Calculated properties

| Crystal | Symmetry | Case | Theory | Remark | Result |
|---|---|---|---|---|---|
| foordite (tin niobate) | - | Cl dopant on an O site (ClO), 8f position, fractional coordinates 0.07, 0.08, 0.59, synthesis conditions most favouring the defect | r2SCAN with HSE06 band edges | further charges may be stable | ΔE<sub>f</sub>(q = +1) with the Fermi energy at the VBM -0.15 eV; ΔE<sub>f</sub>(q = 0) with the Fermi energy at the VBM 1.99 eV |
| Ba<sub>2</sub>TiSnO<sub>6</sub> | Fm-3m | Sn on the Ba site (SnBa), under the most favorable growth conditions for the defect | r2SCAN with HSE06 band edges | further charges may be stable | ΔE<sub>f</sub>(q = +1) with the Fermi energy at the VBM -0.27 eV; ΔE<sub>f</sub>(q = 0) with the Fermi energy at the VBM 1.25 eV |
| ordered Ga<sub>0.5</sub>Al<sub>1.5</sub>O<sub>3</sub> | R-3 | Ga self-interstitial (Ga<sub>i</sub>), under the most favorable growth conditions for the defect | r2SCAN with HSE06 band edges | - | ΔE<sub>f</sub>(q = +3) with the Fermi energy at the VBM -6.37 eV; ΔE<sub>f</sub>(q = +2) with the Fermi energy at the VBM -0.55 eV; ΔE<sub>f</sub>(q = +1) with the Fermi energy at the VBM 4.55 eV |
| NiAs-type BaO | P63/mmc | O vacancy, in the growth that favours it most | r2SCAN with HSE06 band edges | further charges may be stable | ΔE<sub>f</sub>(q = 0) with the Fermi energy at the VBM 0.70 eV |